DFT results

benzaldehyde adsorbed on amorphous SiO2 with 4.1 OH per nm², coverage 0.69 per nm², intact | r2SCAN+rVV10 (remark: one small patch, and a learned potential made the glass; the surface is metastable, as it has a lower form; at best metastable, as a reacted form is lower in r2SCAN+rVV10) | adsorption-induced deformation energy of the surface 0.24 eV | deformation energy of the adsorbate 0.06 eV | interaction energy of the strained adsorbate and surface in the distortion/interaction analysis -1.64 eV | E_ads,nl (nonlocal dispersion part of the adsorption energy) -0.47 eV
pyrrolidine adsorbed on hydroxylated α-Al2O3(0001), with 15.3 bridging OH per nm², coverage 0.73 per nm², intact | r2SCAN+rVV10 | adsorption-induced deformation energy of the surface 0.05 eV | deformation energy of the adsorbate 0.02 eV | interaction energy of the strained adsorbate and surface in the distortion/interaction analysis -0.76 eV | E_ads,nl (nonlocal dispersion part of the adsorption energy) -0.30 eV
HCl adsorbed on Si(100)-(2×1), with one Br on each dimer atom, coverage 0.85 per nm², intact | r2SCAN+rVV10 | adsorption-induced deformation energy of the surface 0.00 eV | deformation energy of the adsorbate 0.00 eV | interaction energy of the strained adsorbate and surface in the distortion/interaction analysis -0.20 eV | E_ads,nl (nonlocal dispersion part of the adsorption energy) -0.09 eV | adsorption-induced change in zero-point energy 0.02 eV | highest normal-mode wavenumber of the adsorbate in the harmonic approximation 2902 1/cm